| Crystal | Space group | Case | Functional | Remark | Result |
|---|---|---|---|---|---|
| Ir₃Te₈ | P2/m | - | r2SCAN, for the best-conducting or the mean polarisation | above a zero of ε1 at 0.85 eV that is too damped to count | lowest plasmon energy (best-conducting or mean polarization) 18.68 eV |
| Ba₂HgSe₃ | Pnma | - | r2SCAN+rVV10 | - | calculated Eg 1.35 eV |
| Ce₃MnC₃ | Cmcm | - | DFT (r2SCAN) | - | 1/α at 30.4 nm (TDDFT) 25.1 nm; 1/α at 58.4 nm (TDDFT) 9.8 nm; 30.4 nm reflectivity calculated with time-dependent DFT 1.75 %; 58.4 nm reflectivity calculated with time-dependent DFT 5.9 % |
| Cs₅CuNi₂Al₂O₁₀ | P1 | - | r2SCAN+U | - | calculated smallest direct gap 1.60 eV; calculated SOC-corrected band gap 1.59 eV |
| LuZnHfN₃ | R3m | - | hybrid DFT (HSE06) | - | calculated smallest direct gap 3.23 eV |
| YInTe₂ | R3̄m | - | hybrid DFT (HSE06) | - | calculated smallest direct gap 1.24 eV; calculated SOC-corrected band gap 0.16 eV |
| CdGa₄ON₄ | P3m1 | - | DFT (r2SCAN) | - | crystal density 6.34 g/cc; decomposition energy (negative if stable) 42 meV atom⁻¹; cohesive energy (E_coh) 4.16 eV per atom |
| kesterite Ag₂FeSnS₄ | - | - | DFT (r2SCAN) | - | magnetic moment 0.00 μB per atom |
| CdZnBr4 | I41cd | (101) surface | r2SCAN+rVV10 | may be polar | E_surf 0.37 J m-2 |
| Pa₃Tc₂RhSn₃ | P6̄ | - | DFT (r2SCAN) | - | bulk elastic modulus 149 GPa |
| LaMg2Bi2 | P-3m1 | - | r2SCAN+rVV10 | - | volume per atom 30.5 A^3/atom |
| Cs₄Al₂O₄(O₂) | P2/m | - | DFT (r2SCAN) | - | E_form -2.18 eV per atom |
| Rb3KBa2Cu2 | P-3m1 | - | DFT (r2SCAN) | - | shear modulus of elasticity 2 GPa; E 6 GPa |
| ordered K₃Ta₁.₅Nb₁.₅O₁₂B₂ | P6̄2m | - | DFT (r2SCAN) | - | magnetic moment 0.00 μB per atom |
| Y₄CuTe₄ | Pnma | - | DFT (r2SCAN) | - | volume per atom 28.2 A^3/atom |
| Zn₂PdPt₂O₈ | C2/m | - | DFT (r2SCAN) | - | magnetic moment 0.00 μB per atom |